When the [Cu(C2H4N4)(H2O)2]⁺ cation in water (T-shaped, singlet, ligand bound by 1 ring N, protonated at ring N; ligand, in any protonation state: 3-amino-1,2,4-triazole) is calculated with B3LYP-D4/C-PCM with 12 explicit outer waters (remark: a structure keeps a stray imaginary mode), the average Cu–N bond distance to the ligand ring is 1.937 Å, the average Cu–O distance to the coordinated water molecules is 2.176 Å, the number of H-bonds donated to outer-shell waters is 7 and the no. of H-bonds accepted from outer H₂O is 2.

When [Cu(CH2N5)(OH)(H2O)3](aq) (square pyramidal, doublet, ligand bound by 1 ring N; ligand, in any protonation state: 5-aminotetrazolate) is calculated with B3LYP-D4/C-PCM with 12 explicit outer waters, the average Cu–N bond distance to the ligand ring is 2.019 Å, the average Cu–O(hydroxide) bond length is 1.938 Å, the average Cu–O distance to the coordinated water molecules is 2.150 Å, the number of H-bonds donated to outer-shell waters is 6 and the no. of H-bonds accepted from outer H₂O is 7.

When the aqueous species Cu(C5H5N)(H2O)4²⁺ (square pyramidal, doublet, ligand bound by 1 ring N; ligand, in any protonation state: pyridine) is calculated with B3LYP-D4/C-PCM with 12 explicit outer waters, the average Cu–N bond distance to the ligand ring is 2.006 Å, the average Cu–O distance to the coordinated water molecules is 2.082 Å, the number of H-bonds donated to outer-shell waters is 8 and the no. of H-bonds accepted from outer H₂O is 1.

When aqueous [Cu(C2H3N3)2(H2O)]⁺ (T-shaped, singlet, ligand bound by 2 ring N, protonated at ring N ×2; ligand, in any protonation state: 1,2,4-triazole) is calculated with B3LYP-D4/C-PCM with 12 explicit outer waters, the average Cu–N bond distance to the ligand ring is 1.921 Å, the average Cu–O distance to the coordinated water molecules is 2.366 Å, the number of H-bonds donated to outer-shell waters is 3 and the no. of H-bonds accepted from outer H₂O is 2.

When aqueous [Cu(C3H4N2)(H2O)3]⁺ (roughly seesaw, singlet, ligand bound by 1 ring N, protonated at ring N; ligand, in any protonation state: pyrazole) is calculated with B3LYP-D4/C-PCM with 12 explicit outer waters, the average Cu–N bond distance to the ligand ring is 1.969 Å, the average Cu–O distance to the coordinated water molecules is 2.190 Å, the number of H-bonds donated to outer-shell waters is 7 and the no. of H-bonds accepted from outer H₂O is 3.